First-principles data

TiMo2Al2 (space group P4/mbm); GGA-PBEsol; density of states within about 0.2 eV of the Fermi level: 0.380 states/eV per atom; shear modulus (Hill average): 108.5 GPa; Young's modulus (Hill average): 270.1 GPa; elastic constant C11: 290.5 GPa; elastic constant C12: 123.1 GPa; elastic constant C13: 113.7 GPa